Calculated properties

formula & system & theory & remark & result \\
\hline
amorphous SiO$_{2}$ surface with an OH density of 4.1 nm⁻² & reaction O-H* + Ru(EtCp)2 → O-Ru(EtCp)* + EtCpH (Ru(EtCp)2 = bis(ethylcyclopentadienyl)ruthenium) at a full inhibitor layer of (dimethylamino)dimethyl(3,3,3-trifluoropropyl)silane (bound by SiMe2(C2H4CF3)(NMe2) + H* → SiC5H10F3* + C2H7N; 2.1 per nm²), less one molecule per cell,, in-plane cell area 1.45 nm² & optB88-vdW//r2SCAN+rVV10 & not checked against measurements; from a constrained structure, not a true saddle; one patch of a glass that a learned potential made; the slab has a lower form & apparent barrier (transition state vs. separated reactants) 0.95 eV; barrier height measured from the adsorbed state 2.42 eV \\
amorphous HfO$_{2}$ surface with an OH density of 6.7 nm⁻² & reaction O-H* + HfCl4 → O-HfCl3* + HCl at a full inhibitor layer of 1,2,4-triazole (bound by triazole + OH* → C2H2N3* + H2O; 4.2 per nm²), 1.19 nm² slab cell, gas phase at 10 Pa & transition-state theory on HSE06-D3(BJ)//r2SCAN+rVV10 & not checked against measurements; from a constrained structure, not a true saddle; one patch of a glass that a learned potential made; with estimated vibrations & log10(net TOF / s⁻¹) at 150 °C, without competing reactions -20.3; log10(net TOF / s⁻¹) at 250 °C, without competing reactions -14.0; log10(net TOF / s⁻¹) at 350 °C, without competing reactions -11.5 \\
bare TiN(100) & reaction [C4H10Si]H* + MoCl5 → [C4H10Si]MoCl4* + HCl at a full inhibitor layer of butylsilane (bound by SiH3(nBu) → SiC4H11* + ½ H2; 5.6 per nm²), less one molecule per cell,, 1.78 nm² cell & r2SCAN+rVV10 & not checked against measurements; a lower path may exist; from a constrained structure, not a true saddle; other bonds change too; the adsorbed precursor is ionized, so this holds only at about one per cell; the true top may be higher & barrier height measured from the adsorbed state 3.16 eV \\
bare W(110) & reaction [C6H6N]* + HfI4 → I* + [C6H6N]HfI3* at a full inhibitor layer of aniline (bound by aniline → C6H6N* + ½ H2; 2.7 per nm²), 1.48 nm² cell, gas at 10 Pa & transition-state theory on rev-vdW-DF2//r2SCAN+rVV10 & not checked against measurements; from a constrained structure, not a true saddle; the top may be a constrained point on the way into the layer; with estimated vibrations & Arrhenius activation energy of the reaction from the adsorbed state at 250 °C 0.17 eV; decadic logarithm of the rate coefficient in s⁻¹ for reaction out of the adsorbed state at 250 °C 11.5; log10 k$_{r}$ (reverse reaction, k$_{r}$ in s⁻¹) at 250 °C 5.7; log10 of the one-way (forward) rate per site in s⁻¹ at 250 °C, with no reverse reaction 3.2 \\